DFT results

At the r2SCAN level, strontium hexafluorozirconate (SrZrF₆) in P312, No. 149 shows a ρ of 3.337 g cm⁻³, a ⟨dNN⟩ of 2.068 Å, a unit-cell edge length a of 5.586 Å, a c lattice constant of 5.391 Å and an average Zr-site bond length (6 nearest neighbors) of 2.017 Å.

At the r2SCAN level, TaNbV2C2 in P3m1 shows a ρ of 8.903 g cm⁻³, a ⟨dNN⟩ of 2.090 Å, a unit-cell edge length a of 3.014 Å, a c lattice constant of 9.480 Å and an average V-site bond length (3 nearest neighbors) of 2.045 Å.

At the r2SCAN level, InZrHf in I4mm, No. 107 shows a ρ of 9.549 g cm⁻³, a ⟨dNN⟩ of 3.092 Å, a unit-cell edge length a of 3.092 Å, a c lattice constant of 13.98 Å and an average Hf-site bond length (12 nearest neighbors) of 3.149 Å.

At the r2SCAN level, Li₄K₄Te₃Se in Pm, No. 6 shows a ρ of 3.216 g cm⁻³, a ⟨dNN⟩ of 2.994 Å, a unit-cell edge length a of 8.270 Å, a cell length b of 4.855 Å, a c lattice constant of 8.308 Å and a conventional-cell β of 90.91 deg.